Computed values

K<sub>2</sub>H<sub>2</sub>Se (C2/c, no. 15) by hybrid DFT (HSE06) → mean distance from the Se site to its 10 nearest neighbours 3.364 Å